Crystal & Symmetry & System & Theory & Remark & Result \\
\hline
Nb$_2$CAs MAX phase & - & crystal structure from r2SCAN & r2SCAN + Boltzmann transport with a constant mean free path & this method missed its lab check & ordinary Hall effect (OHE) coefficient in a weak a-axis magnetic field at 295 K (negative for electrons) -0.370 ×10⁻¹⁰ m³/C; ordinary part of the weak-field Hall coefficient at 295 K for H//c (R$_H$ < 0 if electron-like) -1.98 ×10⁻¹⁰ m³/C; low-field ordinary Hall constant at 295 K, averaged over field directions (positive if hole-like) -0.907 ×10⁻¹⁰ m³/C \\
B2 ScPt & Pm-3m & r2SCAN structure & PBEsol + Boltzmann transport with a constant mean free path & the same calculation in r2SCAN missed its lab check; the lattice has imaginary phonons at 295 K in one or more functionals & ordinary Hall coefficient R$_0$ in the weak-field limit at 295 K (negative for electron-like carriers) -0.500 ×10⁻¹⁰ m³/C \\
Pd$_2$Ca$_2$Ge & Fdd2, no. 43 & r2SCAN-relaxed structure, c < a < b & LAK + Boltzmann transport with a constant relaxation time & the same calculation in r2SCAN missed its lab check on Hall coefficients for a constant mean free path; the mean Hall coefficient's sign depends on the scattering that is assumed; so anisotropic that a polycrystal's value can lie far from the mean & ordinary Hall effect (OHE) coefficient in a weak a-axis magnetic field at 295 K (negative for electrons) 0.355 ×10⁻¹⁰ m³/C; ordinary R$_H$ at 295 K (H ∥ b, low-field limit, negative if electron-like) -16.4 ×10⁻¹⁰ m³/C; ordinary part of the weak-field Hall coefficient at 295 K for H//c (R$_H$ < 0 if electron-like) 35.7 ×10⁻¹⁰ m³/C; low-field ordinary Hall constant at 295 K, averaged over field directions (positive if hole-like) 6.56 ×10⁻¹⁰ m³/C \\
PtLi$_2$ & P6/mmm, no. 191 & crystal structure from r2SCAN & PBEsol + Boltzmann transport with a constant mean free path & the same calculation in r2SCAN missed its lab check; the lattice has imaginary phonons at 295 K in one or more functionals; a component's sign depends on the scattering that is assumed; so anisotropic that a polycrystal's value can lie far from the mean & ordinary Hall effect (OHE) coefficient in a weak a-axis magnetic field at 295 K (negative for electrons) -1.90 ×10⁻¹⁰ m³/C; ordinary part of the weak-field Hall coefficient at 295 K for H//c (R$_H$ < 0 if electron-like) -4.84 ×10⁻¹⁰ m³/C; low-field ordinary Hall constant at 295 K, averaged over field directions (positive if hole-like) -2.88 ×10⁻¹⁰ m³/C \\
alpha-HgNa & - & r2SCAN-relaxed structure, c < a < b & PBEsol + Boltzmann transport with a constant mean free path & the same calculation in r2SCAN missed its lab check; so anisotropic that a polycrystal's value can lie far from the mean & ordinary Hall effect (OHE) coefficient in a weak a-axis magnetic field at 295 K (negative for electrons) -4.90 ×10⁻¹⁰ m³/C; ordinary R$_H$ at 295 K (H ∥ b, low-field limit, negative if electron-like) -3.23 ×10⁻¹⁰ m³/C; ordinary part of the weak-field Hall coefficient at 295 K for H//c (R$_H$ < 0 if electron-like) -4.48 ×10⁻¹⁰ m³/C; low-field ordinary Hall constant at 295 K, averaged over field directions (positive if hole-like) -4.20 ×10⁻¹⁰ m³/C \\
Sr2Pt2Cd & Immm & r2SCAN structure, axes a < b < c & r2SCAN + spin-orbit coupling + Boltzmann transport with a constant mean free path & the same calculation in r2SCAN missed its lab check; a component's sign depends on the scattering that is assumed & ordinary Hall effect (OHE) coefficient in a weak a-axis magnetic field at 295 K (negative for electrons) -0.347 ×10⁻¹⁰ m³/C; ordinary R$_H$ at 295 K (H ∥ b, low-field limit, negative if electron-like) -2.72 ×10⁻¹⁰ m³/C; ordinary part of the weak-field Hall coefficient at 295 K for H//c (R$_H$ < 0 if electron-like) -1.25 ×10⁻¹⁰ m³/C; low-field ordinary Hall constant at 295 K, averaged over field directions (positive if hole-like) -1.44 ×10⁻¹⁰ m³/C \\
PdSbSe & P2$_1$3, no. 198 & crystal structure from r2SCAN & r2SCAN + spin-orbit coupling + Boltzmann transport with a constant mean free path & the same calculation in r2SCAN missed its lab check; the mean Hall coefficient's sign depends on the scattering that is assumed & ordinary Hall coefficient R$_0$ in the weak-field limit at 295 K (negative for electron-like carriers) 4.70 ×10⁻¹⁰ m³/C \\
YRhIn & P-62m & r2SCAN structure & LAK + Boltzmann transport with a constant mean free path & the same calculation in r2SCAN missed its lab check; so anisotropic that a polycrystal's value can lie far from the mean & ordinary Hall effect (OHE) coefficient in a weak a-axis magnetic field at 295 K (negative for electrons) -1.71 ×10⁻¹⁰ m³/C; ordinary part of the weak-field Hall coefficient at 295 K for H//c (R$_H$ < 0 if electron-like) -1.34 ×10⁻¹⁰ m³/C; low-field ordinary Hall constant at 295 K, averaged over field directions (positive if hole-like) -1.58 ×10⁻¹⁰ m³/C \\
rock salt silver fluoride & Fm-3m, no. 225 & crystal structure from r2SCAN & r2SCAN + Boltzmann transport with a constant mean free path & this method missed its lab check; its Fermi surface is small, so slight doping could change this greatly; it has a gap, or nearly one, in some functional, so may be no metal; the lattice has imaginary phonons at 295 K in one or more functionals; the bands' parts of the mean Hall coefficient nearly cancel, so unequal scattering could change even its sign & ordinary Hall coefficient R$_0$ in the weak-field limit at 295 K (negative for electron-like carriers) -146 ×10⁻¹⁰ m³/C \\
Ti2InC & P63/mmc & r2SCAN structure & PBEsol + Boltzmann transport with a constant mean free path & the same calculation in r2SCAN missed its lab check; the mean Hall coefficient's sign depends on the scattering that is assumed; so anisotropic that a polycrystal's value can lie far from the mean & ordinary Hall effect (OHE) coefficient in a weak a-axis magnetic field at 295 K (negative for electrons) -0.316 ×10⁻¹⁰ m³/C; ordinary part of the weak-field Hall coefficient at 295 K for H//c (R$_H$ < 0 if electron-like) 3.66 ×10⁻¹⁰ m³/C; low-field ordinary Hall constant at 295 K, averaged over field directions (positive if hole-like) 1.01 ×10⁻¹⁰ m³/C \\
C14 Laves phase CsNa2 & P63/mmc & r2SCAN structure & r2SCAN + spin-orbit coupling + Boltzmann transport with a constant relaxation time & the same calculation in r2SCAN missed its lab check on Hall coefficients for a constant mean free path & ordinary Hall effect (OHE) coefficient in a weak a-axis magnetic field at 295 K (negative for electrons) -6.92 ×10⁻¹⁰ m³/C; ordinary part of the weak-field Hall coefficient at 295 K for H//c (R$_H$ < 0 if electron-like) 1.99 ×10⁻¹⁰ m³/C; low-field ordinary Hall constant at 295 K, averaged over field directions (positive if hole-like) -3.95 ×10⁻¹⁰ m³/C \\
NiAs-type scandium monotelluride & P6$_3$/mmc, no. 194 & crystal structure from r2SCAN & r2SCAN + spin-orbit coupling + Boltzmann transport with a constant mean free path & the same calculation in r2SCAN missed its lab check; without dispersion, so weakly bound layers or chains may lie too far apart; so anisotropic that a polycrystal's value can lie far from the mean & ordinary Hall effect (OHE) coefficient in a weak a-axis magnetic field at 295 K (negative for electrons) -2.53 ×10⁻¹⁰ m³/C; ordinary part of the weak-field Hall coefficient at 295 K for H//c (R$_H$ < 0 if electron-like) 10.6 ×10⁻¹⁰ m³/C; low-field ordinary Hall constant at 295 K, averaged over field directions (positive if hole-like) 1.83 ×10⁻¹⁰ m³/C \\
PbInRh$_3$S$_2$ & R-3m, no. 166 & crystal structure from r2SCAN & HSE06 + Boltzmann transport with a constant relaxation time & the same calculation in r2SCAN missed its lab check on Hall coefficients for a constant mean free path; a component's sign depends on the scattering that is assumed; so anisotropic that a polycrystal's value can lie far from the mean & ordinary Hall effect (OHE) coefficient in a weak a-axis magnetic field at 295 K (negative for electrons) 68.5 ×10⁻¹⁰ m³/C; ordinary part of the weak-field Hall coefficient at 295 K for H//c (R$_H$ < 0 if electron-like) 45.2 ×10⁻¹⁰ m³/C; low-field ordinary Hall constant at 295 K, averaged over field directions (positive if hole-like) 60.7 ×10⁻¹⁰ m³/C \\
CaPd2Ge2 & I4/mmm & r2SCAN structure & LAK + Boltzmann transport with a constant relaxation time & the same calculation in r2SCAN missed its lab check on Hall coefficients for a constant mean free path & ordinary Hall effect (OHE) coefficient in a weak a-axis magnetic field at 295 K (negative for electrons) 1.67 ×10⁻¹⁰ m³/C; ordinary part of the weak-field Hall coefficient at 295 K for H//c (R$_H$ < 0 if electron-like) 0.182 ×10⁻¹⁰ m³/C; low-field ordinary Hall constant at 295 K, averaged over field directions (positive if hole-like) 1.18 ×10⁻¹⁰ m³/C \\
NiHf$_6$Sb$_2$ & P-62m, no. 189 & crystal structure from r2SCAN & r2SCAN + Boltzmann transport with a constant mean free path & this method missed its lab check; so anisotropic that a polycrystal's value can lie far from the mean & ordinary Hall effect (OHE) coefficient in a weak a-axis magnetic field at 295 K (negative for electrons) -0.862 ×10⁻¹⁰ m³/C; ordinary part of the weak-field Hall coefficient at 295 K for H//c (R$_H$ < 0 if electron-like) 68.0 ×10⁻¹⁰ m³/C; low-field ordinary Hall constant at 295 K, averaged over field directions (positive if hole-like) 22.1 ×10⁻¹⁰ m³/C \\
full-Heusler SnPd$_2$Sc & - & crystal structure from r2SCAN & LAK + Boltzmann transport with a constant mean free path & the same calculation in r2SCAN missed its lab check & ordinary Hall coefficient R$_0$ in the weak-field limit at 295 K (negative for electron-like carriers) 3.78 ×10⁻¹⁰ m³/C \\